Calculated properties

- CuAg4Au3Al in Cm: EAM (force field) isotropic aggregate VS 1.698 km/s, θD^el 224.9 K